compound  symmetry  system  method  remark  total energy with respect to the Fm$\bar{3}$m-ordered phase [meV/atom]
Ir$_2$ZnAl  P4$_2$/mmc  -  WC  doubtful: it includes the strain energy of another functional's geometry  4.577
Ba$_2$TiSnO$_6$  P4/mmm  P4/mmm chemical order, 67% hetero-pairs  BLYP+U  doubtful: it includes the strain energy of another functional's geometry  6.007
Na2ScRuO6  P4/mmm  P4/mmm order with 67% unlike pairs  OFR2  doubtful: it includes the strain energy of another functional's geometry  63.44
MgSnF6  P4/mmm  P4/mmm order with 33% unlike pairs  PBEsol+D3  doubtful: it includes the strain energy of another functional's geometry  265.1